| compound | space group | functional | largest atomic moment [μB] | magnetisation [T] | lead of parallel spins over the best other order [meV per magnetic atom] |
|---|---|---|---|---|---|
| Rb3Li2CrTe4 | P21/m | r²SCAN | 3.28 | 0.11 | 0.0 |